First-principles data

Formula, Case, Functional, Remark, "⟨q_Bader⟩ before modification, surface Al sites taking up 1 added Cl [e]", "Mean net atomic charge (Bader) after modification, surface Al with 1 added Cl neighbors [e]", "Mean d(Al–O) of intact back bonds, pre-modification, surface Al receiving 1 added Cl [angstrom]", "Average length of the unbroken Al–O back bonds after surface modification, for surface Al atoms with 1 added Cl attached [angstrom]"
initially bare a-Al2O3 with 2.7 HCl adsorbed per nm², 1.11 nm² surface cell, r2SCAN+rVV10, "a rebuilt layer, which a real surface needn't reach; one patch of a glass that a learned potential made", 2.55, 2.57, 1.736, 1.825